Crystal & Symmetry & Theory & Remark & BaF₂–SrF₂ mixing energy (Fm-3m endmembers as reference) [meV atom⁻¹] \\
\hline
tetragonal ordered Ba₀.₅Sr₀.₅F₂ & P4/mmm, tetragonal & PBE0 & doubtful: it includes the strain energy of another functional's geometry & 15.08 \\